{"compound": "the reaction Al(N(CH3)2)2(EtCp)* → Al(N(CH3)2)2* + (EtCp)* on Al-terminated NiAl(100)", "method": "harmonic transition-state theory on rev-vdW-DF2", "remark": "this method missed its lab check on barriers; the barrier may be far too high, as the path may not begin at the reactant's lowest pose; an earlier saddle may be higher; no saddle was found on the path", "log10 of the backward rate constant in site⁻¹ s⁻¹ at 300 °C and unit coverages": 5.3, "log₁₀ of the surface reaction probability per collision from the gas phase at 300 °C": 0.0}
{"compound": "an As vacancy near the interface of Al2O3 on cation-terminated In0.5Ga0.5As(001)", "system": "4.9 Å into the In0.5Ga0.5As from interface 1, the upper cation-terminated (001) face of In0.5Ga0.5As against Al2O3, at a site bonded to 2 Ga + 2 In", "method": "HISS", "remark": "one site in one model; includes a wider rearrangement of the stack; not converged with the cell's size; the same calculation in HSE06 missed its lab check", "effective correlation energy U_eff at charge state +2 [eV]": -0.60, "effective correlation energy U_eff at charge state +1 [eV]": 1.48, "effective correlation energy U_eff at charge state 0 [eV]": -0.06, "effective correlation energy U_eff at charge state -1 [eV]": 0.39}
{"compound": "Co(acac)3 adsorbed on Si-terminated CoSi2(111) precovered with 2.0 acac per nm²", "system": "1.49 nm² cell, acac: acetylacetonate", "method": "rev-vdW-DF2", "Bader charge on the adsorbate (net) [e]": -0.01, "ΔΦ_ads [eV]": -0.03, "maximum harmonic vibrational wavenumber of the adsorbate [cm-1]": 3111}
{"compound": "alpha-quartz SiO2", "space_group": "P3221", "system": "substitutional gallium impurity at the silicon site complexed with a substitutional germanium impurity at the silicon site, charge 0, spin 1/2, about C1 symmetry, nucleus: Si with 4 O at 1.60 to 1.62 Å, 3.62 Å from the atom with the most spin", "method": "r2SCAN on HSE06 geometries", "remark": "HSE06, which gave the structure, may spread the hole too far", "atomic spin population (Voronoi partitioning) [electrons]": -0.001}
{"compound": "fifth transition state in the aqueous cleavage of the Si-N bond of Si(NH2)2(OH)-NH2 (a cluster model of silicon nitride) by HF with HCl", "system": "3 further explicit waters, etchant at 1 mol/L, its parts already together, associative path; at this point: Si-N breaks", "method": "ωB97M-V/SMD//B3LYP-D4", "Si(central)–N(leaving) Wiberg index": 0.11, "charge of the central Si in Knizia's intrinsic atomic orbital scheme [e]": 1.88, "net atomic charge of the leaving N from IAO population analysis [e]": -0.85}
{"compound": "pristine Si(001)(2×1)", "system": "band of the Si-H stretch of SiH bonded to B, two Si and Sn (one mode per cell) at the reacting site after the step BH3(g) → BH2* + H* (at the two atoms of one dimer (bare Si and bare Sn)), slab model with a cell area of 2.4 nm²", "method": "rev-vdW-DF2", "remark": "not checked against measurements; the product may have lower forms", "I_IR per cell (E ⊥ surface) [km/mol]": 3.9}
{"compound": "Al3 Ti1", "space_group": "I4/mmm", "system": "D022 structure, [100] tensile loading, all other stress components relaxed to zero", "method": "DFT-r2SCAN", "true stress at 1% tensile strain [GPa]": 1.67, "true stress at 2.5% tensile strain [GPa]": 4.15, "true stress at 5% tensile strain [GPa]": 8.19, "true stress at 7.5% tensile strain [GPa]": 12.0, "true stress at 10% tensile strain [GPa]": 15.5, "true stress at 12.5% tensile strain [GPa]": 17.8}
{"compound": "Pd2 Si1", "space_group": "P-62m", "system": "boron trapped by the palladium vacancy, Pd vacancy plus B, lowest of the inequivalent sites, 2 Si and 4 Pd around it, vacancy formation energy included, B from α-rhombohedral B, removed Pd relative to pure Pd", "method": "r2SCAN+rVV10 on rescaled r2SCAN geometries", "remark": "not checked against measurements; a site further from the vacancy may bind it more", "E_sol (no ZPE) [eV]": 2.74}
{"compound": "water attack on the SiN_x model cluster Si(NH2)3-NH2 in the aqueous phase with rupture of the Si–N bond", "system": "microsolvated by 6 additional waters, in pure water, associative channel, not the lowest located", "method": "PBE0-D3(BJ)/SMD//B3LYP-D4", "remark": "this method missed its lab check; ωB97M-V's Si-N barriers are far below those from measured etch rates", "ΔG‡ at 25 °C (maximum rise in G from the reactants or any prior minimum) [kJ/mol]": 67.3}
{"compound": "H3PO4-mediated Sn–O bond scission in aqueous Sn(CH3)2(OH)-OSn(OH)2CH3 (a molecular model of a tin-oxo photoresist)", "system": "3 additional explicit waters, etchant concentration 1 mol/L, via initial coordination of the entering group to the metal", "method": "r2SCAN-D4/SMD//B3LYP-D4", "remark": "this method missed its lab check; includes the metal's uptake of water; the metal may hold too few waters; forms with a further bridge, which can be much lower, were left out", "free energy of the pre-reaction complex with respect to the isolated reactants at 25 °C [kJ/mol]": -46.2, "Gibbs energy of the first transition state relative to the separated reactants (Sn-O forms and Sn-O breaks, 25 °C) [kJ/mol]": -25.4, "Gibbs free energy of the intermediate (bond intact, new non-water ligand on the metal) relative to the separated reactants at 25 °C [kJ/mol]": -52.2, "product-complex free energy at 25 °C, referenced to the free reactants [kJ/mol]": -50.1}
{"compound": "Hf1 N1", "space_group": "Fm-3m", "system": "unsupported (100) film with a thickness of 0.45 nm, made, 2-atomic-layer film with current flowing along [011] at 300 K", "method": "DFT-r2SCAN", "remark": "not checked against measurements", "G_ball/W (ΔE_F = -0.2 eV) [G₀/nm]": 7.11, "G_ball/W (ΔE_F = -0.1 eV) [G₀/nm]": 7.61, "G_ball/W (ΔE_F = +0.1 eV) [G₀/nm]": 7.15, "G_ball/W (ΔE_F = +0.2 eV) [G₀/nm]": 7.14}
{"compound": "single F adatom supported on a MoSe2 monolayer sheet", "method": "transition-state theory on PBEsol with r2SCAN+rVV10's prefactor", "remark": "the same calculation in r2SCAN+rVV10 missed its lab check on barriers", "single-path hopping rate in the most favourable direction at 25 °C [s⁻¹]": 4.3e+09, "single-path hopping rate in the most favourable direction at 100 °C [s⁻¹]": 1.9e+10, "single-path hopping rate in the most favourable direction at 250 °C [s⁻¹]": 1.1e+11, "single-path hopping rate in the most favourable direction at 400 °C [s⁻¹]": 2.8e+11}
{"compound": "the aqueous conversion of [La(SO4)2(H2O)7]⁻ (capped square antiprismatic, singlet, ligand bound by 2 sulfuryl O) to [La(SO4)2(H2O)5]⁻ (capped trigonal prismatic, singlet, ligand bound by 2 sulfuryl O)", "system": "balanced by liquid water; ligand, in any protonation state: sulfate", "method": "PBE0-D3(BJ)/SMD//B3LYP-D4 with no outer waters", "remark": "not checked against measurements", "standard Gibbs energy difference (products − reactants) at 25 °C [kJ/mol]": -12.9}
{"compound": "PH3 adsorbed on GaN(0001) with 3/4 ML F (three F per four top Ga atoms)", "system": "non-dissociative adsorption, θ = 0.95 nm⁻²", "method": "r2SCAN+rVV10", "remark": "the slab has an unscreened polarization field; a bond of the surface opens", "Bader charge on the adsorbate (net, positive for electron loss) [e]": 0.40, "adsorption-induced change in vacuum level, ΔE_vac [eV]": -0.29}
{"compound": "hydroxylated monoclinic HfO2(-111), with 2.3 terminal OH and 2.3 bridging OH per nm²", "system": "those unreacted O-H bonds that were held in place (2 per cell) around the step O-H* + TaCl5 → O-TaCl4* + HCl, 1.3 nm² cell", "method": "finite-field PBEsol", "remark": "not checked against measurements; the product may have lower forms; each bond is taken as a local mode", "total infrared stretching intensity after the reaction step, polarised perpendicular to the surface [km/mol]": 19}
{"compound": "amorphous Ga-Zn-O with Ga:Zn = 1:1", "system": "O atom (bonded to 1 Ga and 3 Zn at 1.85 to 2.12 Å), pristine structure from quench run 7", "method": "HSE06 on r2SCAN geometries", "remark": "such values missed their lab check; a learned potential made the glass", "nuclear quadrupole coupling constant C_Q of ¹⁷O [MHz]": 3.10}
{"compound": "Ge–Ge oxidation in Ge(OH)3–GeH3 (Ge cluster model) by ClO⁻(aq)", "system": "extra explicit H2O: 3, etchant: 1 mol/L, mechanism: one-step oxidation", "method": "ωB97M-V/SMD//B3LYP-D4", "remark": "this method missed its lab check", "electronic energy change on forming the reactant complex from the isolated reactants [kJ/mol]": -52.0, "electronic energy of the transition state relative to the separated reactants (2 Ge-O bonds form, Ge-Ge breaks and O-Cl breaks) [kJ/mol]": 4.6, "electronic energy change from the isolated reactants to the product complex [kJ/mol]": -421.2}
{"compound": "gaseous ZnMe(SMe)", "system": "name: (methanethiolato)(methyl)zinc", "method": "G0W0@ωB97X-D3(BJ)//ωB97X-D3(BJ)", "remark": "not checked against measurements", "E_B of occupied level 2 (numbered from the HOMO, degenerate levels grouped) [eV]": 9.7, "E_B of occupied level 3 (numbered from the HOMO, degenerate levels grouped) [eV]": 11.2, "E_B of occupied level 4 (numbered from the HOMO, degenerate levels grouped) [eV]": 12.5, "E_B of occupied level 5 (numbered from the HOMO, degenerate levels grouped) [eV]": 13.9, "E_B of occupied level 6 (numbered from the HOMO, degenerate levels grouped) [eV]": 14.9, "E_B of occupied level 7 (numbered from the HOMO, degenerate levels grouped) [eV]": 14.9}
{"compound": "pristine InP (110) facet", "system": "surface In atom (bonded to 2 P, and to F and N of the adsorbate; 0.5 Å below the adsorbate-free surface's top heavy atom) beside reacted NF3 (split into N (on In and P), 2 × F (on P) and F (on In)), surface concentration Γ = 0.68 nm⁻²", "method": "HSE06 ΔSCF on r2SCAN+rVV10 geometries", "remark": "its lab check passed, but had no case like this; its calibration, in a metal, may not carry over; other products may be lower", "In 3d5/2 core-level binding energy (CLBE, from the surface's pre-adsorption vacuum level, aligned to one measured peak) [eV]": 449.33}
{"compound": "beta-Ga2O3", "system": "substitutional sulfur impurity at the oxygen site complexed with a gallium monovacancy, charge 0, spin 1/2, on the Ga site with 4 O at a mean 1.84 Å and the O site with 3 Ga at a mean 1.87 Å, about C1 symmetry, nucleus: O with 1 S at 1.60 Å and 1 Ga at 2.02 Å, 1.6 Å from the atom with the most spin", "method": "DFT-HSE06", "remark": "a lower, rearranged state exists", "¹⁷O principal hyperfine coupling constant (smallest in magnitude) [MHz]": 0.27, "intermediate-magnitude principal value of the ¹⁷O hyperfine tensor [MHz]": -1.41, "¹⁷O A-tensor eigenvalue of largest magnitude [MHz]": -64.1, "core correction A_1c to the ¹⁷O Fermi-contact hyperfine coupling [MHz]": 16.9}
{"compound": "N,F-codoped polar orthorhombic Hf0.5Zr0.5O2 (Pca2_1) with N on 3.12% and F on 3.12% of the anion sites", "system": "fully relaxed at zero stress, one Hf16Zr16O60N2F2 special quasirandom structure, uniform switching path that exchanges the polar and spacer layers", "method": "r2SCAN+rVV10", "remark": "not checked against measurements", "polarization switching barrier [meV per formula unit]": 77.5, "E_reversed − E_initial (dopants fixed in place) [meV per formula unit]": 48.9, "c-axis spontaneous polarization, half the polarization change on switching [μC/cm²]": 49.8}
{"compound": "clean (10-10) facet of AlN", "system": "etch step CCl4(g) → CCl3 (on 2 Al) + Cl (on 1 Al), where the CCl3 is held only through its Cl, with no bond from its C to the surface (CCl4 breaking its C-Cl bond), lateral cell size: 0.93 nm²", "method": "RPBE//r2SCAN+rVV10", "remark": "not checked against measurements", "energy barrier from the adsorbed reactants to the transition state [eV]": 0.26, "saddle-point energy relative to the separated-reactant asymptote [eV]": 0.19}
{"compound": "H_i in a-SnO2", "system": "q = -1, H–Sn = 1.83 and 2.06 Å, nearest O at 2.61 Å from H", "method": "DFT-r2SCAN", "remark": "a learned potential made the glass; this method's wavenumbers just missed their lab check", "highest harmonic vibrational frequency of H [cm-1]": 1462, "net Bader charge of H [e]": -0.44}
{"compound": "a single Nb adatom on Al(100)", "method": "DFT-PBEsol", "remark": "the same calculation in r2SCAN+rVV10 missed its lab check on metal adatoms; the adatom is metastable, as it's lower once it enters or rearranges the surface; functionals disagree on its spin", "energy change on adsorbing an isolated atom on the surface (negative if bound) [eV]": -5.402}
{"compound": "4H-SiC", "space_group": "P63mc", "system": "Mg on Si's site next to a vacancy of Si, on the quasi-cubic site of Si and the quasi-cubic site of Si, net spin 0 μB at charge 0 and 1 μB at charge -1, in a metastable form at charge -1", "method": "DFT-r2SCAN", "remark": "the same atoms are lower as another defect; the spin is unsure; may be a broken-symmetry spin state; this method missed its lab check", "(0/-1) level relative to the valence band maximum [eV]": 1.26, "(0/-1) level's depth below the conduction band minimum [eV]": 1.35}
{"compound": "otherwise hydrogen-terminated Ge(001) 2x1 surface", "system": "reaction B2H6(g) → BH3* + BH3(g) (dissociative adsorption; one BH3 stays on the Ge atom) at the two atoms of one dimer (bare Ge and bare P), 2.56 nm² simulation cell", "method": "r2SCAN+rVV10", "remark": "this method missed its lab check on barriers; a lower path may exist; no saddle was found", "activation barrier from the adsorbed state [eV]": 1.52}
{"compound": "pristine Ru(0001)", "system": "ordered monolayer of the alcohol C10H5F17O (R-OH → RO* + ½ H2, R = 1H,1H,2H,2H-perfluorodecyl), Γ = 2.27 molecules nm⁻², 1/cell", "method": "optB88-vdW on rev-vdW-DF2 geometries", "remark": "not checked against measurements; noisy by about 0.05 eV", "surface work function prior to functionalisation [eV]": 5.32}
{"compound": "V_P near the Al2O3/InP(001) interface with In termination", "system": "4.9 Å into the InP from interface 2, the lower cation-terminated (001) face of InP against Al2O3, at a site bonded to 4 In, Fermi level at the VBM of InP, against black P", "method": "DFT-HSE06", "remark": "one site in one model; not checked against measurements", "ΔH_f (q = +3) [eV]": 1.23, "ΔH_f (q = +2) [eV]": 1.72, "ΔH_f (q = +1) [eV]": 1.84, "ΔH_f (q = 0) [eV]": 2.98, "ΔH_f (q = -1) [eV]": 3.93}
{"compound": "FeRu2(CO)12(cr)", "system": "molecular crystal, space group Aea2, 4 formula units per primitive cell", "method": "r2SCAN+rVV10//rev-vdW-DF2", "remark": "the same calculation in rev-vdW-DF2 missed its lab check on differences between like compounds", "solid-to-gas enthalpy change at 298 K [kJ/mol]": 118.1}
{"compound": "interstitial O near the interface of Al2O3 on Si(001)", "system": "1.9 Å into the Si from interface 2, the lower (001) face of Si against Al2O3, bonded to 2 Si at charge 0, bonded to 2 Si at charge -2", "method": "DFT-HSE06", "remark": "one site in one model; one charge is only metastable; its rebonding leaves an atom further out short of a bond; its depth differs with its charge; this method missed its lab check", "Fermi energy relative to the Si VBM at which charge states 0 and -1 are equally stable [eV]": 1.22, "E_c − E(0/-1), Si [eV]": -0.10, "E_t − E_v (0/-1), a-Al2O3 [eV]": 4.64, "E_c − E(0/-1), amorphous Al2O3 [eV]": 0.79}
{"compound": "surface reaction NiCl2(ads) → NiCl(ads) + Cl(ads) on Ni/Si-terminated NiSi(111) initially covered with N(CH3)2 at 3.5 per nm²", "system": "periodic surface cell of 1.16 square nanometres", "method": "harmonic transition-state theory on optB88-vdW//rev-vdW-DF2", "remark": "the same calculation in rev-vdW-DF2 missed its lab check on clean surfaces' barriers; the layer rearranges into a higher form than its reference, and a lower one may exist", "log10 of the backward rate constant in site⁻¹ s⁻¹ at 300 °C and unit coverages": 0.4, "common logarithm of the reaction probability per surface collision from the gas phase at 300 °C, layer blocking not included": 0.0}
{"compound": "MoO2Br2 on the (321) surface of molybdenum precovered with 6.3 bromine atoms per nm²", "system": "periodic surface cell of 1.11 square nanometres", "method": "rev-vdW-DF2", "remark": "this method missed its lab check on clean surfaces; the layer rearranges into a higher form than its reference, and a lower one may exist", "adsorption energy E_ads (negative = bound) [eV]": -3.57}